- Ga1 In1 Mg1 O4 (R3m), neutral Mg vacancy (V_Mg), 28-atom cell, from the pure elements: r2SCAN E_f 9.65 eV
- Mg1 O1 (I4/mmm), neutral interstitial Li (Li_i), under -1.2% of biaxial strain in the (001) plane, 32-atom cell, Mg-rich: MACE-MPA-0 (machine-learned potential) E_f 3.06 eV